Simulation summary

trigonal SrPbCu2P2 in P-3m1 by MN12-SX → electronic DOS in a window of about ±0.2 eV centered on the Fermi energy 0.137 states/eV per atom
ZrInSn in Cmcm by LDA → electronic DOS in a window of about ±0.2 eV centered on the Fermi energy 0.523 states/eV per atom